## gas-phase ion-pair formation e⁻ + Si(iBu)F2 → Si(iBu)F⁺ + F⁻ + e⁻
B2GP-PLYP-D3(BJ)//ωB97X-D3(BJ) results
remark: not checked against measurements
thermochemical threshold E$_{th}$(0 K): 9.98 eV

## tungsten-doped tetragonal Hf$_{0.5}$Zr$_{0.5}$O$_{2}$ (P42/nmc), 12.5% of cation sites occupied by W, with compensating vacancies on 6.25% of cation sites, unstressed, disorder represented by a single Zr$_{14}$Hf$_{12}$W$_{4}$O$_{64}$ quasirandom cell
GGA-PBEsol results
remark: the same calculation in r2SCAN+rVV10 missed its lab check; the tetragonal cell is distorted, and is tetragonal only on average
mean strain-clamped static permittivity, electronic plus ionic: 30.6
ε$_{min}$^S (static, smallest principal value): 25.9
middle eigenvalue of the static dielectric tensor at fixed strain: 31.6
highest principal component of the static clamped-strain permittivity: 34.4

## m-HfO$_{2}$, lithium–nitrogen defect pair (Li$_{i}$–N$_{O}$), ground-state configuration in each charge state
DD-r²SCAN results
remark: not checked against measurements
relaxation volume in charge state 0: 4.9 Å3
strain derivative of the formation energy in charge state 0 under tensile biaxial strain in the (001) plane: -74 meV/%
strain derivative of the defect formation energy under uniaxial tension along [100], charge state 0: -62 meV/%

## Ni$_{2}$Si (space group #62), boron displaced off-center from the nickel lattice site, Ni 4c site with nearest-neighbor Si at 2.32 Å
GGA-PBEsol results
remark: not checked against measurements
formation energy above that of the most favorable B site, at the Ni-rich extreme where the formation energy of a native defect falls to zero: 2.97 eV
formation energy above that of the most favorable B site, at the Si-rich extreme where the formation energy of a native defect falls to zero: 0.01 eV
relative formation energy of B (most stable site = 0) at chemical potentials midway between the two limits: 1.34 eV

## ZnTe (space group #216), coherent twin interface on the (111) plane, rotation twin, 2% biaxial tensile strain in the plane
HSE06 on r²SCAN geometries results
potential energy offset for electrons across the fault, cation-face side minus anion-face side: -0.002 eV

## hydroxylated (010) surface of β-Ga$_{2}$O$_{3}$ with terminal and bridging OH densities of 5.8 and 5.8 nm⁻² respectively, band of the bend of OH bonded to Ga (the highest in wavenumber of 4 such; 2 modes per cell), computational cell 1.4 nm² in area
r²SCAN+rVV10 results
remark: such values missed their lab check in r2SCAN+rVV10; noisy force constants
harmonic wavenumber of the lowest mode in the band: 1017 cm⁻¹
harmonic wavenumber of the highest mode in the band: 1027 cm⁻¹

## AlN(0001), with three F for every four top Al atoms, etch step *AlF + *N + HF(g) + H2O(g) → *AlF-F + *N-H + H2O(g) (HF splitting its H-F bond over AlF and N, with H2O as the proton's relay), initial N–Al bond lengths of 1.91, 1.93, 1.94 and 1.95 Å for one N at the site, 1.00 nm² cell
r²SCAN+rVV10 results
remark: the polar slab has an unscreened field
E$_{coads}$(with ZPE) − E$_{coads}$(without ZPE) for both molecules before reaction: 0.22 eV

## underdense amorphous InGaZnO$_{4}$ of density 4.75 g/cm³, In atom (neighbours O at 2.04, 2.07, 2.14, 2.16 and 2.23 Å; nearest metal Ga at 2.98 Å), undefected host, quenched structure no. 8
r²SCAN ΔSCF results
remark: not checked against measurements; a learned potential made the glass
In 3d XPS binding energy shift vs. the mean over In atoms in the defect-free film: -0.14 eV

## surface Ta vacancy on C40-TaSi$_{2}$(11$\bar{2}$0) with Si/Ta termination, unreconstructed surface, lowest-energy termination
RPBE + transition-state theory with r²SCAN vibrations results
remark: the same calculation in r2SCAN missed its lab check on pure metals' adatoms; a lower path may exist; a lower form of the defect may exist; this ideal face wouldn't be stable in equilibrium
log10 of the defect diffusivity along [001] in cm²/s at 300 °C: -31.5

## gas-phase silylation reaction WOF$_{4}$ + SiH$_{4}$ → WO(SiH$_{3}$)F$_{3}$ + HF
CCSD(T)//ωB97X-D3(BJ) results
remark: not checked against measurements
298 K reaction enthalpy: 124.2 kJ/mol

## In-Ga-Zn oxide (amorphous, 10:1:1 metal atomic ratio), O atom (bonded to 4 In; 3.56 Å from the defect) at an O vacancy (charge 0; the missing O was bonded to 3 In; nearest metals In at 2.0 Å, In at 2.1 Å, In at 2.3 Å, In at 2.9 Å and Zn at 3.2 Å)
r²SCAN results
remark: such values missed their lab check; a learned potential made the glass; it may ionize in a larger cell
electric quadrupole coupling constant C_Q of the O-17 nucleus: 1.36 MHz
electric field gradient asymmetry parameter: 0.12

## aqueous silicon nitride etch step in which water breaks the Si-N bond of the model cluster Si(NH$_{2}$)$_{2}$(OH)-NHSiH$_{3}$ with the help of ethylene diamine, with 3 extra explicit water molecules and 1 M etchant, via an associative route
ωB97M-V/C-PCM//B3LYP-D4 results
remark: this method missed its lab check
ΔG$_{RC}$ relative to isolated reactants (T = 25 °C): 24.0 kJ/mol
free energy of TS1 (Si–O formation with H transfer) relative to the isolated reactants at 25 °C: 62.5 kJ/mol
Gibbs energy change from the separated reactants to the first intermediate (adduct) at 25 °C: 52.5 kJ/mol
Gibbs free energy of the second transition state (H transfer) relative to the separated reactants at 25 °C: 72.0 kJ/mol
Gibbs free energy change from the separated reactants to the second intermediate, an adduct, at 25 °C: 7.4 kJ/mol
free energy at 25 °C of the third activated complex (2 hydrogen transfers) with the separated reactants taken as zero: 62.0 kJ/mol

## bare MgO(100), surface Mg atom (bonded to 5 O, and to Br of the adsorbate; 0.1 Å above the adsorbate-free surface's top heavy atom) beside reacted HBr (split into Br (on Mg) and H (on O)), coverage 0.71 per nm²
PBEsol ΔSCF on r²SCAN+rVV10 geometries results
remark: its lab check passed, but had no case like this; its calibration, in a metal, may not carry over; other products may be lower
Mg 2p3/2 binding energy (referenced to the vacuum level of the adsorbate-free surface, calibrated to one measured line): 53.69 eV

## Ru(CO)2 adsorbed on Ru(0001) precovered with 9.8 O per nm², 1.02 nm² cell
optB88-vdW//rev-vdW-DF2 results
remark: the same calculation in rev-vdW-DF2 missed its lab check on clean surfaces
formation energy ΔE$_{f}$ with respect to solid ruthenium and gaseous CH$_{4}$, H$_{2}$O and H$_{2}$: 3.52 eV
change in adsorbate binding energy from the clean surface (positive = weakened, negative = strengthened): 0.82 eV

## orthorhombic (Pca2_1) Hf$_{0.5}$Zr$_{0.5}$O$_{2}$(001) ferroelectric capacitor with Ti-terminated TiN(111) electrodes at zero bias, 8 cation planes thick, ordered alloy, rock-salt TiN strained to fit the film, abrupt single-domain model, polarization counted from cubic fluorite, with 1/2 F added for each outermost cation at its top interface
TASK on r²SCAN+rVV10 geometries results
remark: not checked against measurements; sensitive to spin; such voltages were far off in lab checks, mostly with the wrong sign
built-in potential at zero displacement field (top minus bottom electron barrier): -0.07 V

## β-phase Si$_{3}$N$_{4}$(0001) with surface group densities of 6.0 nm⁻² (NH$_{2}$) and 6.0 nm⁻² (NH), reaction N-H* + Ru(EtCp)2 → N-Ru(EtCp)* + EtCpH (first ligand exchange), slab model with a 1.50 nm² lateral cell
rev-vdW-DF2//r²SCAN+rVV10 results
remark: not checked against measurements
reactant adsorption energy (negative if bound): -0.64 eV
energy of the separated products relative to the separated reactants: 1.93 eV
reaction energy at the most stable site found, from separated reactants to separated products: 1.86 eV
reaction energy excluding product desorption (separated reactants to adsorbed products): 1.57 eV
energy of desorption of the gaseous product: 0.36 eV